First-principles data

* AuAg3 in R-3m: PBEsol density of states within about 0.2 eV of the Fermi level 0.269 states/eV per atom, mean Fermi velocity 12.99 10⁵ m/s
* NiTiGe2Si2 in No. 5: PBEsol density of states within about 0.2 eV of the Fermi level 0.529 states/eV per atom
* platinum tin tungsten selenide (PtSnWSe6) in No. 156: rev-vdW-DF2 density of states within about 0.2 eV of the Fermi level 0.204 states/eV per atom
* lead niobium tin oxide (Pb2NbSnO6) in No. 123: vdW-DF-C09 density of states within about 0.2 eV of the Fermi level 0.298 states/eV per atom
* SnGeCS in No. 160: r2SCAN density of states within about 0.2 eV of the Fermi level 0.249 states/eV per atom, mean Fermi velocity 7.409 10⁵ m/s
* SrIr2 intermetallic in No. 227: PBE density of states within about 0.2 eV of the Fermi level 1.064 states/eV per atom
* barium zirconium aluminum germanide (BaZrAl4Ge4) in No. 10, -0.5% (001) biaxial strain: PBE density of states within about 0.2 eV of the Fermi level 0.423 states/eV per atom, mean in-plane stress, positive in tension -0.434 GPa
* tantalum silicide (TaSi) in No. 65: PBE density of states within about 0.2 eV of the Fermi level 0.415 states/eV per atom, mean Fermi velocity 8.206 10⁵ m/s
* potassium tetrafluoroargentate(II) (K2AgF4) in No. 12: r2SCAN density of states within about 0.2 eV of the Fermi level 0.598 states/eV per atom
* Fe4CoPtNi4 intermetallic in No. 6: r2SCAN density of states within about 0.2 eV of the Fermi level 0.666 states/eV per atom, spin polarisation near the Fermi level -54.45 %, largest spin moment on one atom 3.068 μB
* MoTiSeTe3, freestanding sheet, lattice fixed to that of WMoSeTe3: PBE density of states within about 0.2 eV of the Fermi level 0.700 states/eV per atom
* WNbS3Te in No. 156, under biaxial strain of -3% in the (0001) plane, other dimensions fixed: PBE+D3(BJ) density of states within about 0.2 eV of the Fermi level 0.352 states/eV per atom, mean in-plane stress, positive in tension -6.951 GPa
* Co2Au3In3 intermetallic in No. 156, uniaxially strained by -1.5% along [0001]: LDA density of states within about 0.2 eV of the Fermi level 0.515 states/eV per atom, spin polarisation near the Fermi level -22.98 %, largest spin moment on one atom 1.577 μB, uniaxial stress, positive in tension -0.525 GPa
* WPCl in P-6m2: r2SCAN density of states within about 0.2 eV of the Fermi level 0.619 states/eV per atom
* hafnium titanium niobium nitride (HfTi3NbN5) in No. 160, +1% (0001) biaxial strain: LDA density of states within about 0.2 eV of the Fermi level 0.425 states/eV per atom
* ferrous chloride (FeCl2) in No. 166, +1.5% (0001) biaxial strain: LDA (VWN) density of states within about 0.2 eV of the Fermi level 0.914 states/eV per atom, mean Fermi velocity 1.235 10⁵ m/s, spin polarisation near the Fermi level -100 %, largest spin moment on one atom 3.499 μB; vs measured: unstrained FeCl2 (hexagonal, R-3m): ordered moment 4.4 μB (for Fe, neutron diffraction)
* GaInAsSb in No. 160, +3.6% (0001) biaxial strain: r2SCAN density of states within about 0.2 eV of the Fermi level 0.089 states/eV per atom
* B20 chromium monosilicide, uniaxially strained by +1.5% along [111]: PBEsol density of states within about 0.2 eV of the Fermi level 1.066 states/eV per atom, energy relative to the unstrained cell 2.618 meV/atom, uniaxial stress, positive in tension 4.835 GPa
* Mn2NiCu intermetallic in No. 160, +3.6% [0001]/[11-20] shear strain: r2SCAN density of states within about 0.2 eV of the Fermi level 1.188 states/eV per atom, mean Fermi velocity 2.470 10⁵ m/s, energy relative to the unstrained cell 3.380 meV/atom, shear stress 2.817 GPa
* tantalum phosphide (TaP) in No. 187: PBE density of states within about 0.2 eV of the Fermi level 0.151 states/eV per atom, mean Fermi velocity 4.134 10⁵ m/s
* nickel cobalt boride (NiCoB2) in No. 11, uniaxially strained by -1% along [100]: PBEsol density of states within about 0.2 eV of the Fermi level 0.482 states/eV per atom, energy relative to the unstrained cell 0.896 meV/atom, uniaxial stress, positive in tension -3.926 GPa
* silver lithium tantalum sulfide (AgLiTa2S6) in No. 65: rev-vdW-DF2 density of states within about 0.2 eV of the Fermi level 0.223 states/eV per atom
* palladium aluminum iodide (Pd5AlI2), freestanding sheet, -0.75% in-plane uniaxial strain perpendicular to the shortest lattice vector: PBE density of states within about 0.2 eV of the Fermi level 0.382 states/eV per atom
* PtSeS in No. 156, -1.5% (0001) biaxial strain: rev-vdW-DF2 density of states within about 0.2 eV of the Fermi level 0.086 states/eV per atom, energy relative to the unstrained cell 4.634 meV/atom, mean in-plane stress, positive in tension -2.601 GPa